Calculated properties

α-cristobalite SiO2(101) with 4.9 single silanols per nm², C atom (in C3H10HfNO2; bonded to 3 H and C) of the adsorbed product of the step O-Hf(NEtMe)2(OH)* + H2O → O-Hf(NEtMe)(OH)2* + HNEtMe (earlier: Hf(NEtMe)4 binds at O-H and loses NEtMe as HNEtMe, then H2O replaces the grafted group's NEtMe with OH, releasing HNEtMe), coverage 0.61 per nm² | r²SCAN ΔSCF on r²SCAN+rVV10 geometries (remark: its lab check passed, but had no case like this; the product may have lower forms) | C 1s binding energy (referenced to the vacuum level of the adsorbate-free surface, calibrated to one measured line) 290.30 eV